- Co3 Nb2 Sn1 (P6_3/mmc): MACE-MPA-0 (machine-learned potential) formation enthalpy -0.10 eV per atom
- (100) Cd1 Hg4 Se3 Te2 surface (Imm2), film 6.7 angstroms in thickness: r2SCAN meta-GGA surface energy γ 0.22 J m⁻²
- Ge2 Hf1 O8 Si1 (Pm), neutral silicon-site vacancy, 48-atom supercell, referenced to the pure elements: SevenNet-l3i5 (machine-learned potential) E_f 12.48 eV
- Mg2Au9Zn (P4/mmm), neutral B interstitial, 24-atom cell: DFT-LDA near-Fermi-level density of states (DOS, window half-width ≈ 0.4 eV) 0.288 states/eV per atom